Simulation summary

With r2SCAN+rVV10, we obtain for few-layer WS2 (5 layers, AbA BcB AbA BaB AbA stacking order) (sites lettered from the bottom, anions in capitals) (remark: not checked against measurements) a V_5 − V_4 (mean electrostatic potential at each layer's atoms, layers numbered from the bottom) of -6.9 mV and an electron transfer into layer 5 from the underlying layer 4 of 0.07 ×10¹² cm⁻².
With r2SCAN+rVV10, we obtain for a 5-layer stack of WSe2 in AbA BaB AbA BaB AbA stacking (sites lettered from the bottom, anions in capitals) (remark: not checked against measurements) a V_5 − V_4 (mean electrostatic potential at each layer's atoms, layers numbered from the bottom) of -7.1 mV and an electron transfer into layer 5 from the underlying layer 4 of 0.10 ×10¹² cm⁻².